ωB97M-V with measured sublimation enthalpies and rev-vdW-DF2's formation energy of the solid predicts that the reaction 2 Rh(C2H4)2Cp(g) + 9 AlH3(N(CH3)3)(g) → Rh2Al9(s) + 2 CpH(g) + 9 N(CH3)3(g) + 4 C2H4(g) + 25/2 H2(g) (remark: this method missed its lab check) has a reaction enthalpy at 298 K of -4.43 eV.
r2SCAN+rVV10 gives the reaction Si-O + H2O → Si-OH + H-O of one molecule with one Si-O bond in SiOₓ (amorphous, x = 1.75, cell formula Si$_{40}$O$_{70}$) (mean over 3 typical bonds) (remark: barely checked against measurements; the glass is a bond-switching model; probably about 0.2 eV too low, to judge by coupled cluster on molecules; a higher saddle may lie on the way; at some sites a higher saddle may lie on the way) a transition-state energy (relative to the free gas and the empty glass) of 1.28 eV and an activation barrier (from the molecule's lowest state beside the bond) of 1.80 eV.
RPBE gives interstitial C (C$_{i}$) in intermetallic Ni$_{2}$Al$_{3}$ [P$\bar{3}$m1] (remark: not checked against measurements) a formation energy relative to that of C's most stable site (extreme Ni-rich limit, where a native defect costs no energy) of 0.00 eV, a formation energy relative to that of C's most stable site (extreme Al-rich limit, where a native defect costs no energy) of 0.57 eV and a formation energy relative to that of C's most stable site (chemical potentials midway between their two extremes) of 0.13 eV.
HISS + transition-state theory with a kT/h prefactor predicts that a near-interface Si dangling-bond defect backed by one N and two C at nitrided SiO2 on 4H-SiC(11-20) (0.6 Å into the 4H-SiC from interface 1, total charge 0, reaction: Si-F + H2O → Si-OH + HF) (remark: one path at one site in one model; an end point may not be fully relaxed; more than one step, with one saddle converged; not checked against measurements) has a log10 of the zero-point-corrected reverse rate per second (at 125 °C) of 8.3 and a log10 of the zero-point-corrected reverse rate per second (at 400 °C) of 10.4.
r2SCAN + Boltzmann transport with a constant mean free path gives SrAu2Ge2 [I4/mmm] (r2SCAN structure) (remark: this method missed its lab check; the bands' parts of the mean Hall coefficient nearly cancel, so unequal scattering could change even its sign) an ordinary weak-field Hall coefficient at 295 K (negative if electron-like) (field along a) of 1.46 ×10⁻¹⁰ m³/C, an ordinary weak-field Hall coefficient at 295 K (negative if electron-like) (field along c) of -2.43 ×10⁻¹⁰ m³/C and an ordinary weak-field Hall coefficient at 295 K (negative if electron-like) (averaged over directions) of 0.162 ×10⁻¹⁰ m³/C.
PBEsol + dilute-defect thermodynamics with r2SCAN vibrations predicts that a Ti vacancy defect (VTi) in intermetallic Al$_{3}$Ti [I4/mmm] (D022 structure) (remark: the same calculation in r2SCAN missed its lab check on diffusion in compounds) has a log10 of the equilibrium concentration per lattice site at 400 °C (stoichiometric crystal) of -10.8, a log10 of the equilibrium concentration per lattice site at 400 °C (0.2 at.% excess Al) of -5.9 and a log10 of the equilibrium concentration per lattice site at 400 °C (0.2 at.% excess Ti) of -15.7.
optB88-vdW//r2SCAN+rVV10 gives the reaction Ru(EtCp)2 → C14H17Ru* + H* (by C-H scission, on the surface's metal atoms; Ru(EtCp)2 = bis(ethylcyclopentadienyl)ruthenium) at a full inhibitor layer of CF3COOH (bound by CF3COOH → C2O2F3* + ½ H2; 5.6 per nm²) on bare TiN(100) (1.78 nm² cell) (remark: not checked against measurements; from a constrained structure, not a true saddle) a transition-state energy (relative to the separated reactants) of 3.34 eV, an activation barrier (from the adsorbed state) of 4.37 eV and a shift of the transition-state energy by the inhibitor (inhibited less uninhibited surface, each at its best site) of 3.13 eV.
HSE06 on r2SCAN+rVV10 geometries gives a free-standing (100) film of 6 cation layers cut from monoclinic (P21/c) HfO2 (with 3 H2O taken up on each face per 27 Å² cell) (remark: not checked against measurements; some molecules are loosely bound and turn easily; sensitive to the arrangement of H; the k-mesh can miss a band edge) an electron affinity (from the bulk band edge, face with the higher vacuum level) of 2.87 eV and an electron affinity (from the bulk band edge, face with the lower vacuum level) of 1.63 eV.
r2SCAN+rVV10 predicts that wurtzite AlN with 6.25% B on the cation sublattice (stress-free, one quasi-random Al45B3N48 cell, single domain) (remark: not checked against measurements) has an elastic constant C11 of 420 GPa, an elastic constant C12 of 143 GPa, an elastic constant C13 of 111 GPa, an elastic constant C33 of 396 GPa and an elastic constant C44 of 126 GPa.
PBEsol + Boltzmann transport with a constant mean free path predicts that Rh2Sb [Pnma] (r2SCAN structure, axes b < a < c) (remark: the same calculation in r2SCAN missed its lab check) has an apparent carrier density from the size of the mean Hall coefficient at 295 K of 1.40 ×10²² cm⁻³ and a Hall mobility at 295 K per nm of mean free path of 2.04 cm²/(V s).
transition-state theory on r2SCAN+rVV10 with rev-vdW-DF2's prefactor gives a single adsorbed rhodium atom on bare (0001)-oriented theta-TaN terminated by its tantalum plane (remark: this method missed its lab check on barriers; the slab's magnetism may be an artefact) a rate per path of hopping in the easiest direction (25 °C) of 66000 s⁻¹, a rate per path of hopping in the easiest direction (100 °C) of 2.2e+06 s⁻¹, a rate per path of hopping in the easiest direction (250 °C) of 1.2e+08 s⁻¹ and a rate per path of hopping in the easiest direction (400 °C) of 1.2e+09 s⁻¹.
ωB97X-D3(BJ) predicts that gaseous RuBr2(CO)3⁻ (doublet, anion of: dibromotricarbonylruthenium) has a Ru-Br distance (center to ligand) of 2.546 Å, a shortest Ru-C distance (center to ligand) of 1.869 Å, a longest Ru-C distance (center to ligand) of 1.930 Å, a Br-Ru-Br angle of 92 degrees, a smallest Br-Ru-C angle of 86 degrees and a largest Br-Ru-C angle of 165 degrees.
transition-state theory on r2SCAN+rVV10 gives trimethylgallium adsorbed on a full inhibitor layer of (dimethylamino)trimethylsilane (bound by SiMe3(NMe2) → SiC5H14N* + ½ H2; 2.0 per nm²) on clean Mo(110) surface (1.54 nm² cell) (remark: not checked against measurements; it binds more strongly between the inhibitors; rates may be too high at low temperature; with estimated vibrations) a Arrhenius activation energy of molecular desorption (250 °C) of 0.34 eV, a log10 of the prefactor of molecular desorption in s⁻¹ (250 °C) of 16.1, a log10 of the rate constant of molecular desorption in s⁻¹ (150 °C) of 12.1 and a log10 of the rate constant of molecular desorption in s⁻¹ (250 °C) of 12.8.
r2SCAN+rVV10 predicts that an O vacancy with added F near the interface of amorphous HfO2 on monolayer MoS2 (1.1 Å into the amorphous HfO2 from interface 1) (remark: one site in one model; the defect moves or rebonds away from this site; a lower structure may be missing; not checked against measurements) has a binding energy (positive if bound) relative to a free F atom (Fermi level at the VBM of monolayer MoS2) of 3.85 eV, a binding energy (positive if bound) relative to a free F atom (Fermi level at mid-gap of monolayer MoS2) of 4.71 eV and a binding energy (positive if bound) relative to a free F atom (Fermi level at the CBM of monolayer MoS2) of 5.57 eV.
harmonic transition-state theory on RPBE//rev-vdW-DF2 gives the decomposition of surface-bound CH$_{3}$N(C)CH$_{2}$CNCH$_{2}$ to surface-bound CH$_{3}$N(C)CH$_{2}$CNCH and hydrogen adatom on Ni(111) a log10 of the forward rate constant in s⁻¹ (200 °C) of 8.6, a log10 of the forward rate constant in s⁻¹ (300 °C) of 9.5, a log10 of the forward rate constant in s⁻¹ (400 °C) of 10.1 and a log10 of the backward rate constant in s⁻¹ (300 °C, per site at unit coverages) of 7.9.
RPBE on r2SCAN geometries gives interstitial Ni (Ni$_{i}$) in TiTaN$_{2}$ (titanium tantalum nitride) [I4$_{1}$/amd] (an ordered alloy) (remark: not checked against measurements) a solution energy (against bulk Ni) of 5.62 eV.
ωB97M-V//ωB97X-D3(BJ) gives dissociative electron attachment to gas-phase ZrCl$_{2}$(NH$_{2}$) producing ZrCl$_{2}$⁻ and NH$_{2}$ (remark: not checked against measurements) a thermochemical threshold energy at 0 K of 3.00 eV.
PBEsol + Landauer transport gives Ti solute at the (10$\bar{1}$2)[1$\bar{2}$10] STGB in hcp Ru (substituting for Ru, 5.84 solute atoms per nm²) (remark: the same calculation in r2SCAN missed its lab check on pure metals' clean boundaries; may not be converged) a specific resistance added to the clean boundary's of 0.12 fΩ m², a specific resistance of 0.664 fΩ m², a mean electron reflection probability of 53.5 % and a Landauer conductance per area of 0.8055 ×10¹⁵ S/m².
RPBE//r2SCAN+rVV10 gives the reaction Ti(acac)* + Hacac(g) → Ti(acac)2* + H* (on O) at a top Ti atom (originally bonded to 5 O) on bare TiO$_{2}$ anatase (101) (1.55 nm² cell) (remark: not checked against measurements; a state may be metastable) a reaction energy of the ligand's uptake of 0.32 eV.
LDA gives In/P co-substituted rutile TiO$_{2}$ (1 In and 1 P per 8 f.u., each replacing one Ti) (lowest arrangement found, stress-free, space group Cm, the ideal rutile cell's axes a ≤ b) (remark: not checked against measurements; the cell is polar, so this may be a frozen ferroelectric's response; undoped rutile TiO2 comes out much too soft; includes local shifts around the defects) an ionic polarization from formal charges of 19.1 μC/cm².
ωB97X-D3(BJ) gives the abstraction reaction MoOCl$_{3}$ + SiH$_{3}$ → MoOCl$_{2}$ + SiH$_{3}$Cl in the gas phase a Hirshfeld charge on the Mo in the first product of 0.73 e, a Si-Cl distance (new bond in the second product) of 2.05 Å, a Si-Cl Mayer bond order (new bond in the second product) of 1.13 and a Hirshfeld charge on the Si in the second product of 0.34 e.
PBE0-D3(BJ) gives the gas-phase reaction Nb(NtBu)(OiPr)3 → Nb(NtBu)H(OiPr)2 + Me2CO (remark: not checked against measurements; the saddle lies below the separated products) an activation enthalpy at 298 K (one step) of 190.4 kJ/mol and an activation entropy at 298 K and 1 bar (one step) of 19 J/(mol K).
r2SCAN + Landauer transport gives interstitial O at the Σ3 (111)[1-10] symmetric tilt grain boundary in CsCl-type NiAl (7.04 solute atoms per nm²) (remark: this method missed its lab check on pure metals' clean boundaries; may not be converged) a specific resistance added to the clean boundary's of 0.231 fΩ m², a specific resistance of 0.931 fΩ m², a mean electron reflection probability of 50.1 % and a Landauer conductance per area of 0.5382 ×10¹⁵ S/m².
LC-ωPBE-D3(BJ)/SMD//B3LYP-D4 gives Ge–Ge bond cleavage in the SiGe cluster model GeH(GeH$_{3}$)(SiH$_{3}$)-GeH$_{3}$ by OH⁻ in aqueous solution (3 further explicit waters, etchant at 1 mol/L, direct path with no adduct) (remark: this method missed its lab check; the change with temperature is unreliable; ωB97M-V's barriers for Ge and SiGe are far above those from measured etch rates) a log10 of the Eyring rate per bond in s⁻¹ (80 °C, 1 mol/L of etchant) of -7.1.